Calculated properties

When Ag in Al at 450 K is calculated with r²SCAN, the ΔG_seg at grain boundaries is -0.223 eV, the strongest segregation energy is -0.273 eV and the volume change per solute atom is 1.89 Å^3.
When the Ta impurity in Ni at T = 600 K is calculated with r²SCAN, the ΔG_seg at grain boundaries is -0.529 eV, the strongest segregation energy is -0.629 eV and the volume change per solute atom is 6.73 Å^3.
We ran r²SCAN on Re in Ni at 600 K and found that its ΔG_seg at grain boundaries is -0.080 eV, its strongest segregation energy is -0.128 eV and its volume change per solute atom is 4.38 Å^3.
We ran r²SCAN on Ca in Al at 900 K and found that its ΔG_seg at grain boundaries is -1.01 eV, its strongest segregation energy is -1.44 eV and its volume change per solute atom is 17.4 Å^3.
When the B impurity in Ag at T = 700 K is calculated with r²SCAN, the ΔG_seg at grain boundaries is -0.304 eV, the strongest segregation energy is -0.742 eV and the volume change per solute atom is 11.0 Å^3.
When the As impurity in Cu at T = 600 K is calculated with r²SCAN, the ΔG_seg at grain boundaries is -0.614 eV, the strongest segregation energy is -0.862 eV and the volume change per solute atom is 5.12 Å^3.
We ran r²SCAN on the B impurity in Cu at T = 650 K and found that its ΔG_seg at grain boundaries is -1.43 eV, its strongest segregation energy is -1.69 eV and its volume change per solute atom is 10.3 Å^3.
When Br in Cu at 750 K is calculated with r²SCAN, the ΔG_seg at grain boundaries is -1.09 eV, the strongest segregation energy is -1.35 eV and the volume change per solute atom is 11.8 Å^3.
When Ag in Cu at 400 K is calculated with r²SCAN, the ΔG_seg at grain boundaries is -0.391 eV, the strongest segregation energy is -0.613 eV and the volume change per solute atom is 6.21 Å^3.
When the Li impurity in Cu at T = 700 K is calculated with r²SCAN, the ΔG_seg at grain boundaries is -0.241 eV, the strongest segregation energy is -0.238 eV and the volume change per solute atom is 0.374 Å^3.
We ran r²SCAN on Sc in Cu at 400 K and found that its ΔG_seg at grain boundaries is -0.869 eV, its strongest segregation energy is -0.983 eV and its volume change per solute atom is 9.34 Å^3.
When the Pb impurity in Ag at T = 550 K is calculated with r²SCAN, the ΔG_seg at grain boundaries is -0.312 eV, the strongest segregation energy is -0.535 eV and the volume change per solute atom is 10.4 Å^3.
We ran r²SCAN on the Ga impurity in Pt at T = 900 K and found that its ΔG_seg at grain boundaries is -0.025 eV, its strongest segregation energy is -0.536 eV and its volume change per solute atom is -1.34 Å^3.
We ran r²SCAN on Co in Al at 550 K and found that its ΔG_seg at grain boundaries is -0.699 eV, its strongest segregation energy is -1.09 eV and its volume change per solute atom is -11.0 Å^3.
We ran r²SCAN on Ge in Al at 550 K and found that its ΔG_seg at grain boundaries is -0.369 eV, its strongest segregation energy is -0.427 eV and its volume change per solute atom is 1.99 Å^3.
When the P impurity in Ni at T = 600 K is calculated with r²SCAN, the ΔG_seg at grain boundaries is -1.03 eV, the strongest segregation energy is -1.19 eV and the volume change per solute atom is -0.726 Å^3.